Simulation summary

Crystal, Symmetry, Functional, Mean Bader basin volume (Y) [Å³], Mean Bader basin volume (Bi) [Å³]
Y₄Bi₃, I4̄3d, r2SCAN+rVV10, 19.0, 43.1